First-principles data

crystal & case & method & remark & +2/0 CTL referenced to the VBM of amorphous La$_{2}$O$_{3}$ [eV] & separation between the amorphous La$_{2}$O$_{3}$ conduction-band edge and the +2/0 trap level, E$_{C}$ − E$_{t}$ [eV] & +2/0 CTL referenced to the VBM of amorphous SiO$_{2}$ [eV] & separation between the amorphous SiO$_{2}$ conduction-band edge and the +2/0 trap level, E$_{C}$ − E$_{t}$ [eV] \\
\hline
oxygen vacancy near the a-La$_{2}$O$_{3}$/a-SiO$_{2}$ interface & site in the amorphous SiO$_{2}$ film, 0.1 Å off interface 2, bonds to 2 lanthanum and 1 silicon & HSE06 & one site in one model; a nearby site is lower; a lower state of another sort isn't counted; includes a wider rearrangement of the stack; not converged with the cell's size; this method missed its lab check & 3.15 & 1.57 & 5.32 & 2.15 \\